DFT results

- amorphous multicomponent oxide with In, Ga and Zn cations in a mole ratio of 2:1:3, O atom (neighbours Zn at 1.96 Å (which has 4 O), Ga at 1.99 Å (5 O), Zn at 2.03 Å (4 O), Zn at 2.06 Å (4 O); 3.7 Å from the defect) at interstitial H (charge -1; as H on metal; nearest metals Zn at 1.7 Å, Zn at 1.7 Å, Zn at 2.6 Å, Zn at 2.7 Å and Zn at 3.0 Å): LAK on r2SCAN geometries (remark: such values missed their lab check; a learned potential made the glass; usually not the lowest form at this charge; includes a lasting rearrangement of the glass) ¹⁷O quadrupole coupling constant (C_Q) 2.39 MHz, asymmetry parameter η of the electric field gradient tensor 0.20
- originally bare cubic-phase TaN(100) in which 2.6 N per nm² were replaced by 2 O apiece, removal of one surface atom as TaO2(g), 0.77 nm² cell: r2SCAN+rVV10 (remark: not checked against measurements; a rebuilt layer, which a real surface needn't reach; an upper bound; r2SCAN+rVV10's magnetism here may be an artefact; the starting surface has a lower form) removal energy of the most easily removed site found, with surface species providing any ligands 9.57 eV